Simulation summary

LAK on r2SCAN geometries run on amorphous phase of InGaZnO4 (3 K/ps quench), Zn atom (bonded to 4 O; 3.23 Å from the defect) at interstitial H (charge -1; as H on metal; nearest metals Zn at 1.7 Å, Zn at 1.9 Å, In at 2.2 Å, Ga at 2.7 Å and Ga at 3.1 Å) (remark: such values missed their lab check; a learned potential made the glass; usually not the lowest form at this charge; includes a lasting rearrangement of the glass) finished: nuclear quadrupole coupling constant C_Q of ⁶⁷Zn = -20.3 MHz